First-principles data

[SCAN+rVV10] tetragonal Mg4 Pb1 Se1 Te4 in I4/mmm, at 6 GPa: volume = 24 A^3/atom
[OFR2] hexagonal C2 Cd1 P1 Ti4 in P-6m2: volume = 14 A^3/atom
[DFT-PBEsol] monoclinic Co2 Fe1 Ni5 in P2/m: volume = 10 A^3/atom
[r2SCANh] tetragonal ordered Sr0.8Ba0.2S in I4/mmm: volume = 29 A^3/atom
[MS1] hexagonal C1 S1 Sc1 Y1 in P-6m2: volume = 17 A^3/atom
[r2SCAN+SOC] orthorhombic Ba1 Mg1 Zn2 in Amm2: volume = 28 A^3/atom
[DFT (LDA)] monoclinic C3 O8 Si1 in C2: volume = 8 A^3/atom
[r2SCAN+rVV10] orthorhombic Ca2 Ni1 Pd1 Zn1 in Imm2, at 5 GPa: volume = 19 A^3/atom
[HISS] tetragonal Cu1 O4 Sc2 in P4/ncc (remark: not the ground state): volume = 11 A^3/atom
[PET-OMat-S (machine-learned potential)] Ba2SnBi in P4/mmm: volume = 39 A^3/atom
[DFT-r2SCAN] trigonal Ge2 Si1 in P-3m1, +0.75% (0001) biaxial strain: volume = 22 A^3/atom
[LAK] Al2Si2S3O3 in P1: volume = 15 A^3/atom
[MACE-MPA-0 (machine-learned potential)] Al2NP in P3m1: volume = 15 A^3/atom
[DFT-r2SCAN] MgInGa4S8 in F-43m, -1% uniaxial strain along [111]: volume = 20 A^3/atom
[PET-OMat-S (machine-learned potential)] tetragonal C1 Hf2 In1 Ta1 in P4/mmm: volume = 18 A^3/atom
[DFT (LDA)] rhombohedral Al2 Au1 Ni1 in R3m: volume = 14 A^3/atom